We ran DFT (r2SCAN) on AgBaYTe₃ (Cmcm, #63) and found that its net moment is 0.00 μB/atom.